Computed values

Ta4Ru3 (P6/mmm) was studied in MS-PBEl, where its volume equals 16.2 Å³ per atom.